Boltzmann transport at a constant relaxation time (r²SCAN's bands fitted to HSE06's, with spin-orbit coupling) gives SnPbTe2 in #166 (temperature: 600, bands: hse06) a S (undoped, T = 600 K) of 21 μV K⁻¹.